DFT results

Formula & Space group & System & Theory & Remark & Phonon-limited resistivity at 300 K [μΩ cm] \\
\hline
Ta$_{3}$AlB$_{8}$ & #191 & - & PBEsol & - & 13.9 \\
TaPd & #129 & - & PBEsol & - & 15.7 \\
BaY$_{2}$S$_{3}$ & #164 & - & PBEsol & - & 24.1 \\
TiTaIr$_{2}$ & #6 & - & r2SCAN & - & 34.5 \\
HfTa2Zr3N6 & P-6m2 & - & r2SCAN & - & 52.2 \\
RuRh$_{3}$Ga$_{4}$ & #123 & - & PBEsol & - & 11.1 \\
TiTaNbRh & F-43m & - & r2SCAN & doubtful: two programs disagree under PBEsol & 26.9 \\
Ti$_{2}$NbIr & #40 & - & r2SCAN & - & 86.7 \\
LuZrGe & #129 & on the lattice of ScZrGe & r2SCAN & - & 42.9 \\
Lu$_{2}$Rh$_{2}$Sb & #71 & - & PBEsol & - & 31.0 \\
W$_{4}$MoAl & #123 & - & PBEsol & - & 80.7 \\
LuTiN$_{2}$ & #166 & - & PBEsol & - & 15.7 \\
BaPdGe$_{3}$ & #107 & - & PBEsol & - & 18.7 \\
TiCu$_{2}$Al & #216 & on the lattice of TiCu2Ga & r2SCAN & - & 30.1 \\
PtRh$_{2}$ & #139 & - & PBEsol & - & 6.3 \\
Y3Ru2Pt & P4/mmm & on the lattice of Y3Ru2Ni & r2SCAN & - & 6.7 \\